Computed values

We ran DFT-PBEsol on a neutral Al vacancy (5-fold site) in LaAg2Al2 [P4/nmm] (40-atom cell, from the pure elements) and found that its formation energy is 1.61 eV.

When Ta_Sc in trigonal PdScSi [P31m] (1 in 9) is calculated with DFT-r2SCAN, the lattice constant a is 6.577 Å, the lattice constant c is 3.895 Å, the mean distance from the doped site to its 15 nearest neighbours is 3.023 Å and the change in volume per atom is -1.073 %.

When V_Ge^{0} (site 4 of 9) in monoclinic ordered Ge0.5625Si0.4375 [Cm] (48-atom cell) is calculated with GFN1-xTB (tight binding), the calculated gap between filled and empty levels is 0.000 eV.

We ran DFT (LDA) on the (11-20) surface of NiSnBi [R-3m] (6.4 Å film) (remark: doubtful: it includes the strain energy of another functional's geometry) and found that its surface energy is 0.97 J/m².

When RbLiH2Br2Cl2 [C2] is calculated with PBEsol+D3, the bulk modulus is 15 GPa.

When the (001) surface of Hf3TiIn [Cmcm] (6.5 Å film) is calculated with DFT-r2SCAN, the density of states within about 0.2 eV of the Fermi level is 1.079 states/eV per atom.

We ran DFT-HSE06 on the (110) surface of MgRhPdZn [F-43m] (6.4 Å film) (remark: doubtful: it includes the strain energy of another functional's geometry) and found that its surface energy is 1.52 J/m².

When a (101) slab of Ga3Zr5 (about 7 Å thick, with In for the outermost Ga) is calculated with DFT (LDA), the density of states within about 0.2 eV of the Fermi level is 1.201 states/eV per atom.

We ran SevenNet-l3i5 (machine-learned potential) on O substituting for N (site 1 of 2) in ScZr5N6 [C2/m] (1 in 18) and found that its substitution energy is -1.56 eV.

We ran DFT-HSE06 on monoclinic Hf3N4 [C2/m] and found that its calculated band gap is 1.91 eV. As measured, Hf3N4 (cubic (c-Hf3N4), I-43d) has a band gap of 1.8 eV.

When the (010) surface of Ba2IrO3 [Immm] (8.0 Å film) is calculated with HSE03, the density of states within about 0.2 eV of the Fermi level is 0.374 states/eV per atom.

When trigonal Pd2TeSe6 [P-31m] is calculated with DFT-PBEsol (remark: doubtful: it relaxed to a cell whose proportions differ from the given one's by over 8%), the formation energy is -0.22 eV per atom.